{"formula": "BaPtSi (barium platinum silicide)", "sg": "P21/c", "xc": "r²SCAN", "reflectivity at 450 nm [%]": 33, "reflectivity at 550 nm [%]": 40, "reflectivity at 633 nm [%]": 46, "reflectivity at 650 nm [%]": 46}